Simulation summary

We ran rVV10 on Be substituting for Ge in α-GeSe in Pnma (1 in 16) and found that its unit cell dimension a is 11.27 Å, its unit cell dimension b is 3.912 Å, its cell length c is 4.542 Å, its average nearest-neighbor distance at the 3-coordinate dopant site is 2.172 Å and its ΔV/V (per-atom volumes) is -0.301 %.

We ran DFT-LDA on the (100) surface plane of Nb-Rh-Ni compound NbRhNi in Amm2 (film 9.6 angstroms in thickness) and found that its electronic DOS in a window of about ±0.2 eV centered on the Fermi energy is 0.802 states/eV per atom.

We ran r²SCAN on an ordered GaAs0.5Sb0.5(110) slab in Pmn21 (film 8.1 angstroms in thickness) and found that its VBM depth below vacuum is 4.9 eV.

We ran GGA-PBEsol on ScMn2Al5 in I4/mmm and found that its C13 is 61.59 GPa, its C33 is 194.6 GPa, its C44 is 96.33 GPa, its maximum local spin moment is 2.177 μB, its ν_H is 0.195 and its speed of sound (longitudinal, polycrystalline) is 7.540 km/s.

We ran r²SCAN on the hafnium molybdenum nitride HfMoN in P4/nmm and found that its C33 is 474.0 GPa, its C44 is 128.1 GPa, its ν_H is 0.253, its speed of sound (longitudinal, polycrystalline) is 6.281 km/s, its polycrystalline shear wave velocity is 3.612 km/s and its elastic Debye temperature θ_D is 506.1 K.

We ran PET-OMAD-S (machine-learned potential) on the La-Pt-Au compound La2Pt2Au in P4/mbm and found that its formation energy is -1.0 eV atom⁻¹.

We ran GGA-PBEsol on a neutral vacant aluminum site (Vac(Al)) (next to 1 As and 3 P) in Ga2AlP2As in P3m1 (periodic cell with 36 atoms) (remark: doubtful) and found that its total magnetic moment per cell is 0.230 μB and its maximum local spin moment is 0.020 μB.

When a neutral indium-on-zinc antisite (In(Zn)) in ZnInNO in Pca21 (periodic cell with 32 atoms) is calculated with r²SCAN, the average nearest-neighbor outward relaxation at the defect site is 0.086 Å and the largest host-atom relaxation distance is 0.095 Å.